crystal & system & method & remark & energy of the transition state less that on the clean surface, both relative to the gas [eV] \\
\hline
the reaction CH3CH(CH3)OH* → CH3C(CH3)OH* + H* on Mo(110) precovered with 2.3 acac per nm² & 1.75 nm² cell, acac: acetylacetonate & optB88-vdW//rev-vdW-DF2 & the same calculation in rev-vdW-DF2 missed its lab check on clean surfaces' barriers; the layer has a lower arrangement that the search missed; the barrier may be too high, as the path starts above the reactants' lowest state; the clean surface's cell may differ in width & 0.93 \\
the reaction Ru(C2H5)Cp(CO)2* + H* → Ru(C2H5)(CO)2* + CpH* on Ru(10-15) precovered with 11.8 H per nm² & 1.69 nm² cell & optB88-vdW//rev-vdW-DF2 & the same calculation in rev-vdW-DF2 missed its lab check on clean surfaces' barriers; only an estimate, as no saddle converged; it binds differently on the clean surface; the clean surface's cell may differ in width; the clean surface's value is doubtful & 2.78 \\